Calculated properties

With r²SCAN on HSE06 geometries, we obtain for a Si–vacancy defect pair (Si_Ga–V_As) in zinc-blende GaAs (charge +1, spin 1/2, about Cs symmetry, nucleus: As with 4 Ga at 2.45 to 2.46 Å, 6.18 Å from the atom with the most spin, mean of 2 alike) (remark: this charge is never the stable one; the isotropic part lacks core polarization; in a test radical the isotropic part was over 25% off the all-electron value) an A_iso(⁷⁵As) of 29.7 MHz and a ⁷⁵As dipolar hyperfine coupling A_dip (A∥ = A_iso + 2A_dip) of 5.93 MHz.